Calculated properties

RPBE + transition-state theory with r2SCAN vibrations run on Os2Al3 in I4/mmm, aluminum vacancy (remark: the same calculation in r2SCAN missed its lab check on diffusion in compounds; uses lower magnetic states in which it wasn't relaxed) finished: log10 Dd ∥ c (defect diffusivity in cm²/s, T = 300 °C) = -18.6
r2SCAN-D4//ωB97X-D3(BJ) run on the gas-phase dissociative ionization e⁻ + Al(dmae) → Al⁺ + dmae + 2 e⁻, dmae: 2-dimethylaminoethoxo (remark: not checked against measurements) finished: thermochemical threshold at 0 K = 11.06 eV
scalar-relativistic r2SCAN run on isolated neutral Sb–Cs atom pair, for the lowest-energy unrestricted determinant found finished: twice the total spin projection (2S_z) at 1.1 Å = 0.00, twice the total spin projection (2S_z) at 1.2 Å = 0.00, twice the total spin projection (2S_z) at 1.3 Å = 0.00, twice the total spin projection (2S_z) at 1.4 Å = 0.00, twice the total spin projection (2S_z) at 1.5 Å = 0.00, twice the total spin projection (2S_z) at 1.6 Å = 0.00
r2SCAN+rVV10 on rev-vdW-DF2 geometries run on Ag(111) (clean surface), ordered monolayer of the thiol C18H38S (R-SH → RS* + ½ H2, R = octadecyl), coverage 4.63 molecules nm⁻², 1 per surface cell (remark: not checked against measurements) finished: work function of the bare surface = 4.53 eV
r2SCAN+rVV10 run on single Au atom on freestanding 1T-HfSe2 monolayer with two Se vacancies at nearest sites on opposite faces, at the transition state for crossing the sheet finished: perpendicular distance from the mid-plane of the sheet = 0.00 angstrom, Bader partial charge of gold = -0.81 e, shortest Au–Hf interatomic distance = 2.61 angstrom, sheet deformation energy = 0.46 eV
ωB97M-V//PBE0-D3(BJ) run on gas-phase reaction V(tBu)4 → V(tBu)3 + tBu finished: ΔH_diss(298 K) of the bond = 140.3 kJ mol⁻¹, reaction free energy at 298 K and 1 bar = 69 kJ mol⁻¹, reaction free energy at 500 K and 1 bar = 24 kJ mol⁻¹, reaction free energy at 700 K and 1 bar = -19 kJ mol⁻¹
r2SCAN ΔSCF on r2SCAN+rVV10 geometries run on adsorbate-free Mo (110) facet, surface Mo atom (bonded to 10 Mo, and to B of the adsorbate; level with the adsorbate-free surface's top heavy atom) beside the adsorbed product of the step BCl3 → BCl2* + Cl*, areal coverage of 0.89 per square nanometer (remark: its lab check passed, but had no case like this; the product may have lower forms) finished: binding energy Eb of the molybdenum 3d5/2 level with respect to the Fermi energy after calibration to one experimental line = 227.53 eV, Mo 3d5/2 binding energy shift relative to the substrate peak = -0.36 eV, ΔBE_initial(Mo 3d5/2) vs. substrate peak = -0.31 eV, Mo 3d5/2 final-state shift vs. the substrate line = -0.05 eV
transition-state theory on r2SCAN+rVV10 run on bare (110) face of tungsten, reaction HfCl4 → HfCl3* + Cl* at a full inhibitor layer of methanethiol (bound by MeSH → CH3S* + ½ H2; 8.1 per nm²), less one molecule per cell,, 1.48 nm² periodic slab, gas held at 10 Pa (remark: not checked against measurements; a higher saddle may lie on the way; a lower path may exist; a product has no bond to the surface, and might desorb; an unconfirmed saddle; other bonds change too; the inhibitors move aside, over an unknown barrier; the reference layer relaxed to a lower form; with estimated vibrations) finished: log10 of the rate constant of the reverse reaction in s⁻¹ at 250 °C = 11.5
DD-RSH-CAM run on diamond cubic Si in Fd-3m, interstitial vanadium (V, which isn't a vacancy) finished: nearest-neighbour distance dNN of V (neighbour: Si), charge +2 = 2.48 angstrom, nearest-neighbour distance dNN of V (neighbour: Si), charge +1 = 2.47 angstrom
rev-vdW-DF2 run on solid Al(C12H22N3)(Me)2 (C12H22N3 has SMILES CN(C)Cc1ccc(CNC(C)(C)C)[n-]1), P21/c phase, molecular solid, 4 formula units in each primitive cell finished: volumetric mass density = 1.122 g/cc, length of the crystallographic unique axis = 11.022 angstrom
scalar-relativistic MP2 run on isolated neutral Na–Ta atom pair, lowest-energy state found, classical scattering from the repulsive branch, as a function of c.m. collision energy (remark: not checked against measurements; less sure, as one determinant describes the pair poorly) finished: diffusion cross-section Q⁽¹⁾ at E = 100 eV = 3.58 Å², diffusion cross-section Q⁽¹⁾ at E = 300 eV = 2.07 Å², diffusion cross-section Q⁽¹⁾ at E = 1000 eV = 1.07 Å², diffusion cross-section Q⁽¹⁾ at E = 3000 eV = 0.540 Å²
r²SCAN run on monoclinic (P21/c) ZrO2 with Gd on 12.5% of the cation sites and compensating vacancies on 3.12% of the O sites, clamped to the polar phase's (001) plane at 0% biaxial strain, in its own lowest orientation, one quasi-random Zr28Gd4O62 cell (remark: not checked against measurements) finished: direction-averaged clamped-strain static permittivity = 20.0, static κ normal to the film at fixed strain, long axis out-of-plane, 2-fold axis in-plane = 17.3, mean optical dielectric constant = 4.73, lowest principal clamped static permittivity ε^S = 17.1, intermediate principal clamped static permittivity ε^S = 21.2, highest principal component of the static clamped-strain permittivity = 21.8